formula	system	theory	remark	E_B(Zr 3d5/2) (adsorbate-free surface E_vac = 0, calibrated to one experimental line) [eV]
clean monoclinic ZrO2(-111) surface	surface Zr atom (bonded to 6 O, and to Cl of the adsorbate; 1.3 Å below the adsorbate-free surface's top heavy atom; one of 2 alike) beside intact adsorbed MoOCl4, surface concentration Γ = 0.75 nm⁻²	r2SCAN ΔSCF on r2SCAN+rVV10 geometries	its lab check passed, but had no case like this; partly dissociated, with a bond stretched by over 18%; its calibration, in a metal, may not carry over; less sure for a transition metal in a compound	186.74